## an adlayer of atomic H on Al/Ir-terminated IrAl(110), 1.02 nm² cell
optB88-vdW//rev-vdW-DF2 results
remark: not checked against measurements
mean reaction energy per adsorbate for forming the adlayer from H2(g), at 15.6 nm⁻²: -0.45 eV
mean reaction energy per adsorbate for forming the adlayer from H2(g), at 17.6 nm⁻²: -0.35 eV
mean reaction energy per adsorbate for forming the adlayer from H2(g), at 21.5 nm⁻²: -0.16 eV
mean reaction energy per adsorbate for forming the adlayer from H2(g), at 23.5 nm⁻²: -0.09 eV